PBE+D4 predicts that the (11-20) surface of rhombohedral BiAlO3 (#161) (film thickness 10.7 Å) has an ionization potential of 5.96 eV.